Simulation summary

Formula; Symmetry; Functional; Electronic density of states near the Fermi level (within about 0.2 eV) [states/eV per atom]
rhombohedral Al3Fe3Si; R-3m; optB86b-vdW; 0.735